First-principles data

Within PBEsol, a neutral titanium-on-aluminum antisite defect (site 1 of 2) in Ti-Ta-Ru-Al compound Ti$_2$TaRu$_6$Al$_3$ in P$\bar{3}$m1, no. 164 (36 atoms per supercell) is found to have a DOS near E$_F$ (about ±0.4 eV) of 0.602 states/eV per atom. Within r2SCAN, the Pt-Ag-Au-Ga compound Pt$_2$AgAuGa$_4$ in Pm, no. 6 is found to have a bulk modulus of 117 GPa. A (11$\bar{2}$0)-cut slab of CdInSbSe (≈9-Å-thick layer, indices in the ordered crystal's lattice basis) was studied in PBEsol+D3, where its electron affinity χ equals 4.01 eV. Within HISS, InAl$_4$P$_2$As$_3$ in Cm, no. 8 is found to have a calculated largest eigenvalue gap in the neighborhood of the Fermi level of 2.408 eV and a calculated gap between the highest occupied and lowest unoccupied levels of 2.408 eV. The (11$\bar{2}$0) surface plane of Ba-Ni-Ga compound BaNiGa$_2$ in R$\bar{3}$m, no. 166 (4.1 Å thick) was studied in HSE06 (remark: doubtful: it includes the strain energy of another functional's geometry), where its surface energy σ equals 0.81 J m⁻². Within HISS, the (100) surface of FePd3Cu in Cmcm (3.9 Å film) (remark: doubtful: it includes the strain energy of another functional's geometry) is found to have a surface energy σ of 1.49 J m⁻². La5CoAu2 in Pbam was studied in r2SCAN, where its calculated bandgap equals 0.00 eV. Within HSE06, Bi$_3$As$_5$Se$_{12}$ in Pm, no. 6 is found to have an average distance from Bi to its 7 nearest neighbors of 3.099 Å and an average distance from As to its 7 nearest neighbors of 3.015 Å. Within r2SCAN, the (001) surface plane of vanadium platinum boride VPtB in Cmcm, no. 63 (10.2 Å thick) is found to have a work function Φ of 4.56 eV. Within r2SCAN, a neutral vacant tin site in Pt-Pd-Sn compound Pt$_6$PdSn in P4/mmm, no. 123 (32 atoms per supercell) is found to have a DOS near E$_F$ (about ±0.4 eV) of 1.028 states/eV per atom. Within HSEsol, the W-Cr compound W$_3$Cr$_2$ in P4/mmm, no. 123 is found to have a calculated bandgap of 0.00 eV. Within PBEsol, a chlorine dopant on a selenium site in wurtzite magnesium selenide (1-in-18 replacement) is found to have a calculated largest eigenvalue gap in the neighborhood of the Fermi level of 2.367 eV and a calculated gap between the highest occupied and lowest unoccupied levels of 0.000 eV. In experiments on undoped MgSe (zinc blende, F-43m), the band gap is 4.05 eV (300 K). Within HSE06, a neutral Sr vacancy (site 1 of 2) in Sr3HfV2O9 in P-3m1 (30-atom cell, from the pure elements) (remark: doubtful: it includes the strain energy of another functional's geometry) is found to have a ΔE$_f$ of 7.18 eV. Within r2SCAN+D4, the (100) surface plane of Sr-Ag-In compound SrAg$_5$In in I$\bar{4}$m2, no. 119 (7.2 Å thick) is found to have a work function Φ of 3.96 eV. A nickel dopant on a palladium site in Hf$_2$FePdCu$_2$Al$_2$ in Pmm2, no. 25 (1-in-4 replacement) was studied in PBEsol, where its ΔE$_{sub}$ equals 0.38 eV. the palladium bismuth selenide PdBiSe in P2$_1$3, no. 198 was studied in r2SCAN, where its enthalpy of formation equals -0.40 eV per atom. TaNbAgS4 in P3m1 was studied in r2SCAN+D3(BJ)-ATM, where its DOS near E$_F$ (about ±0.2 eV) equals 0.386 states/eV per atom. Within PET-MAD-S 1.6 (machine-learned potential), an arsenic dopant on a tellurium site in Ba$_2$GeTe$_2$F$_2$ in P$\bar{4}$m2, no. 115 (1-in-8 replacement) is found to have a ΔE$_{sub}$ of 1.18 eV. The (10-10) surface of Tl2MnGeCl6 in R-3 (8.3 Å film) was studied in BEEF-vdW (remark: not the ground state), where its net spin moment equals 0.50 Bohr magnetons per atom. Within r2SCAN, a carbon dopant on a nitrogen site (next to 3 Hf, 1 Sc and 2 Zr) in scandium hafnium zirconium nitride ScHf$_2$ZrN$_4$ in P2/m, no. 10 (1-in-16 replacement) is found to have a ΔE$_{sub}$ of 1.44 eV. The (101) surface of La5Ga4Al in P4/mmm (10.9 Å film) was studied in r2SCAN+SOC, where its work function Φ equals 3.18 eV. A neutral interstitial hydrogen atom in WMo$_3$Se$_7$Te in Pm, no. 6 (24 atoms per supercell) was studied in rVV10, where its calculated largest eigenvalue gap in the neighborhood of the Fermi level equals 0.552 eV and its calculated gap between the highest occupied and lowest unoccupied levels equals 0.000 eV. Within SOGGA, the (110) surface plane of tantalum ruthenium silicide TaRu$_5$Si$_4$ in P4/mmm, no. 123 (6.2 Å thick) is found to have a calculated bandgap of 0.00 eV. A two-dimensional crystal of arsenic dioxide (AsO$_2$) was studied in HSEsol, where its electron affinity χ equals 4.52 eV. The (11-20) surface of HfTiNi2 in R-3m (4.1 Å film) was studied in MGGAC, where its DOS near E$_F$ (about ±0.2 eV) equals 1.043 states/eV per atom. Within AM05, the Zr-Ti-Ag compound Zr$_3$Ti$_2$Ag in P4/mmm, no. 123 is found to have a DOS near E$_F$ (about ±0.4 eV) of 1.120 states/eV per atom. CrSeBr in Pmmn was studied in rVV10, where its bulk modulus equals 32 GPa. the Mg-Y-Cu compound Mg$_{11}$YCu in C2/m, no. 12 was studied in SevenNet-0 (machine-learned potential), where its bulk modulus equals 40 GPa. A platinum dopant on a ruthenium site (site 4 of 4) in Ru-Co-Ni compound Ru$_4$Co$_7$Ni in P3m1, no. 156 (8.33% Pt-doped) was studied in PBEsol, where its unit-cell parameter a equals 2.583 Å, its lattice constant c equals 24.03 Å, its average distance from the dopant site to its 12 nearest neighbors equals 2.600 Å and its lattice volume change on a per-atom basis equals 0.552 %. Sn$_2$PtSe$_2$S$_4$ in Cm, no. 8 was studied in r2SCAN+D3(BJ), where its harmonic average of the effective mass of holes over crystal directions equals 0.668 m₀ and its energy relative to the composition-weighted average of Sn$_2$PtS$_6$ and Sn$_2$PtSe$_6$ in their C2/m forms equals 15.69 meV/atom. A nitrogen dopant on an oxygen site in radium lutetium molybdenum oxide Ra$_2$LuMoO$_6$ in I4/mmm, no. 139 (1-in-18 replacement) was studied in PBEsol, where its DOS near E$_F$ (about ±0.4 eV) equals 0.304 states/eV per atom. AgHg$_2$GaSe$_3$S in Cm, no. 8 was studied in r2SCAN, where its average volume per atom equals 26.3 Å³ per atom.